Simulation summary

[r²SCAN+D3(BJ)] S2Se3Sn3Te (space group Cm, No. 8): crystallographic density Dx = 5.502 g/cm^3, mean nearest-neighbour (NN) spacing = 2.656 Å, lattice parameter along the a axis = 6.617 Å, b lattice parameter = 11.46 Å, c = 6.247 Å, β angle of the conventional unit cell = 90.85 °
[r²SCAN-L] intermetallic ScLi4Sn (space group F-43m, No. 216): V/N = 17.8 Å³ per atom